DFT results

- hexagonal-diamond Ge in P63/mmc, interstitial Cu: HSE06 hybrid DFT transition level above valence band (+1/0) 0.39 eV, transition level below conduction band (+1/0) 0.00 eV [measured: Ge (Fd-3m): defect level above the valence band 0.23 eV (single crystal, for Cu, interstitial, deep donor, DLTS), defect level above the valence band 0.23 eV (for Cu, interstitial Cu, deep donor, level H3, p-type, DLTS)]